Simulation summary

transition-state theory on r²SCAN+rVV10 gives MoCl5 adsorbed on a full inhibitor layer of butanethiol (bound by BuSH → C4H9* + S* + ½ H2; 2.7 per nm²), less one molecule per cell, on bare W(110) (1.48 nm² cell) (remark: not checked against measurements; with estimated vibrations) a k_B T² d ln k_des/dT for molecular desorption at 400 °C of 5.58 eV, a log10 of the pre-exponential for desorption of the adsorbed molecule without reaction, in s⁻¹, at 400 °C of 18.7, a log10 of the molecular desorption rate constant in s⁻¹ at 250 °C of -35.1, a log10 of the molecular desorption rate constant in s⁻¹ at 400 °C of -23.1 and a log10 of the molecular desorption rate constant in s⁻¹ at 550 °C of -15.5.